{"compound": "Al₃As₂GaP₂", "space_group": "Pmm2, no. 25", "system": "P = 6 GPa", "method": "HSE06", "theoretical band gap [eV]": 1.99}
{"compound": "MgO₂Sr", "space_group": "P4/nmm, no. 129", "system": "lattice parameters set to BaMgO₂ values", "method": "HSE06", "theoretical band gap [eV]": 4.14}